PbSi<sub>3</sub>CGe<sub>3</sub> in Pmm2, under biaxial strain of +2% in the (100) plane by DFT-PBE => density of states within about 0.2 eV of the Fermi level 0.197 states/eV per atom
MgCu<sub>2</sub>VO<sub>4</sub> in P-6m2 by DFT-PBE (remark: doubtful) => density of states within about 0.2 eV of the Fermi level 0.207 states/eV per atom
HgZrH<sub>6</sub> in R-3m by DFT-PBEsol => density of states within about 0.2 eV of the Fermi level 0.202 states/eV per atom
Pt<sub>2</sub>Ni<sub>3</sub>Ge<sub>2</sub>Si<sub>3</sub> in P3m1 by DFT-PBEsol => density of states within about 0.2 eV of the Fermi level 0.460 states/eV per atom
CuSnO2 in P4mm by vdW-DF-cx (remark: doubtful: it relaxed to a cell whose proportions differ from the given one's by over 8%) => density of states within about 0.2 eV of the Fermi level 0.484 states/eV per atom, mean Fermi velocity 3.267 10⁵ m/s
Si2CGe in P3m1, -1.2% uniaxial strain along [0001] by GFN1-xTB (tight binding) => density of states within about 0.2 eV of the Fermi level 0.056 states/eV per atom, energy relative to the unstrained cell 1.780 meV/atom, uniaxial stress, positive in tension -2.891 GPa
AgAl in Pm, biaxially strained by +3% in the (001) plane, cell otherwise fixed by DFT-PBEsol => density of states within about 0.2 eV of the Fermi level 0.300 states/eV per atom, energy relative to the unstrained cell 19.68 meV/atom, mean in-plane stress, positive in tension 6.034 GPa
GaTiO<sub>3</sub> in Pm-3m by DFT (r2SCAN) => density of states within about 0.2 eV of the Fermi level 0.288 states/eV per atom
RuRhBr6 in P-31m by DFT (LDA) (remark: doubtful: the smearing may have much effect on the result) => density of states within about 0.2 eV of the Fermi level 0.800 states/eV per atom, spin polarisation near the Fermi level -12.68 %, largest spin moment on one atom 0.166 μB
Cd<sub>3</sub>WS<sub>6</sub> in Fm-3m by DFT-PBE => density of states within about 0.2 eV of the Fermi level 0.817 states/eV per atom
HfNb<sub>2</sub>Si<sub>6</sub> in C222 by LAK => density of states within about 0.2 eV of the Fermi level 0.209 states/eV per atom
ordered Hf<sub>0.5</sub>Ti<sub>1.5</sub>N in Amm2, uniaxial ε_[010] = +1%, ε<sub>⊥</sub> = 0 by DFT-PBEsol => density of states within about 0.2 eV of the Fermi level 0.478 states/eV per atom, energy relative to the unstrained cell 1.424 meV/atom, uniaxial stress, positive in tension 3.805 GPa
LaB<sub>2</sub> in I4/mmm by SCAN => density of states within about 0.2 eV of the Fermi level 0.516 states/eV per atom, mean Fermi velocity 5.610 10⁵ m/s
beta-tin in I4<sub>1</sub>/amd by DFT-PBEsol => density of states within about 0.2 eV of the Fermi level 0.467 states/eV per atom, mean Fermi velocity 12.93 10⁵ m/s
PtNiCu2Al4 in Pmm2, +2.25% shear strain between [001] and [010] by BLYP => density of states within about 0.2 eV of the Fermi level 0.247 states/eV per atom
HfZr3N4 in Cmmm, +3.38% shear strain between [100] and [001] by DFT (r2SCAN) => density of states within about 0.2 eV of the Fermi level 0.324 states/eV per atom, energy relative to the unstrained cell 9.741 meV/atom, shear stress 7.711 GPa
AuCuSn<sub>2</sub> in Pnnm, under biaxial strain of +1.5% in the (100) plane by DFT-PBE => density of states within about 0.2 eV of the Fermi level 0.345 states/eV per atom, energy relative to the unstrained cell 3.899 meV/atom, mean in-plane stress, positive in tension 2.040 GPa
tantalum phosphide (TaP) in P-6m2 by optB88-vdW => density of states within about 0.2 eV of the Fermi level 0.158 states/eV per atom, mean Fermi velocity 3.546 10⁵ m/s, shear modulus (Hill average) 124.6 GPa, Young's modulus (Hill average) 308.9 GPa, elastic constant C11 288.8 GPa, elastic constant C12 115.6 GPa
PbHg<sub>3</sub>SeTe<sub>3</sub> in P4/mmm, at 1.5 GPa by DFT-PBEsol (remark: doubtful) => density of states within about 0.2 eV of the Fermi level 0.455 states/eV per atom
PbSi<sub>3</sub>Ge<sub>4</sub> in P3m1 by DFT (LDA) => density of states within about 0.2 eV of the Fermi level 0.157 states/eV per atom
PbSi<sub>2</sub> in C2/m, under biaxial strain of -0.8% in the (001) plane by DFT-PBE => density of states within about 0.2 eV of the Fermi level 0.105 states/eV per atom, energy relative to the unstrained cell 1.137 meV/atom, mean in-plane stress, positive in tension -0.835 GPa
Fe<sub>3</sub>CoNi in Fmm2, biaxially strained by -3.6% in the (100) plane, cell otherwise fixed by DFT-PBEsol (remark: doubtful) => density of states within about 0.2 eV of the Fermi level 1.075 states/eV per atom, energy relative to the unstrained cell 42.37 meV/atom
α-diplatinum silicide, under biaxial strain of +0.8% in the (110) plane by DFT-PBE => density of states within about 0.2 eV of the Fermi level 0.252 states/eV per atom, mean Fermi velocity 10.53 10⁵ m/s, energy relative to the unstrained cell 2.593 meV/atom, mean in-plane stress, positive in tension 3.265 GPa
NbS2 in R3m, at 8 GPa by PBE+D3(BJ) => density of states within about 0.2 eV of the Fermi level 0.790 states/eV per atom, mean Fermi velocity 2.815 10⁵ m/s